DFT results

We ran HSE06 (relaxed in HSE06) on Cl on O's site in amorphous In-Zn oxide (In:Zn = 1:1) (Fermi level at the conduction band minimum, against ½Cl2 and ½O2) (remark: a learned potential made the glass; not checked against measurements; some sites trap no further electrons) and found that its formation energy standard deviation among defect sites, charge +1 is 0.35 eV.
When Na on the Ga site (Na_Ga) in gallium(III) nitride (spin-polarized, total moment 1 μB at charge state -1 and 0 μB at charge state -2) is calculated with DFT (r2SCAN) (remark: such energies were too low in their lab check), the vertical transition energy for radiative electron capture, initial charge state -1 is 1.13 eV, the Franck-Condon photoionization energy for electron release from charge -2 is 1.77 eV, the Eem for hole capture at q = -2 (vertical, if radiative) is 0.60 eV and the vertical optical ionization energy, hole to the valence band, initial charge state -1 is 1.23 eV.
When B1-phase Ga₀.₇₅Sc₀.₂₅N with In occupying 4.17% of cation sites (cell and ions relaxed to zero stress, single Ga₃₄Sc₁₂In₂N₄₈ SQS cell) is calculated with r²SCAN+rVV10 (remark: this method missed its lab check), the energy above the wurtzite phase is 467.1 meV per formula unit.
When initially bare bixbyite In2O3(111), after adsorbing 5.1 HCl per nm² (1.78 nm² cell) is calculated with RPBE//r²SCAN+rVV10 (remark: a rebuilt layer, which a real surface needn't reach), the vacuum level shift relative to the unmodified surface, referenced to the electrostatic potential deep in the slab is 0.61 eV.